Pt5Cu3 (R-3m) | SevenNet-0 (machine-learned potential) | single-crystal elastic constant C44 48.66 GPa | ν (Hill average) 0.388
Sc3In2Te6 (#12) | TM | DOS near EF (about ±0.4 eV) 0.275 states/eV per atom
BaPtPdIn2(100) (#129), slab thickness = 4.7 Å | WC (remark: doubtful: it includes the strain energy of another functional's geometry) | surface formation energy 0.82 J/m^2
Au2Al, (001) film, thickness ≈ 11 Å, Cu substituted for the outermost Au | WC | calculated energy gap 0.00 eV
CuAl3 (#166) | MACE-MPA-0 (machine-learned potential) | formation enthalpy -0.06 eV/atom
SrLaIr2Ga2 (#164), Cu_{Ir} defect, on 1 of 8 sublattice sites | HSE06 | energy of substitution 0.87 eV
ZrNb2CN2 (#164) | LDA (remark: doubtful: it includes the strain energy of another functional's geometry) | formation enthalpy -1.35 eV/atom
ZrW2MoN2(110) (#99), slab thickness = 4.3 Å | GGA-PBEsol | work function Φ 4.03 eV
Ta5BGe3 (#193) | HSE06 | DOS near EF (about ±0.4 eV) 0.347 states/eV per atom
Ti2InN(11-20) (#160), slab thickness = 6.1 Å | HSE06 (remark: doubtful: it includes the strain energy of another functional's geometry) | surface formation energy 1.82 J/m^2
PuSF (#129) | GGA-PBEsol | atomic volume 19.1 Å³ per atom
Mo2GaC(11-20) (#160), slab thickness = 4.5 Å | r²SCAN | surface formation energy 2.35 J/m^2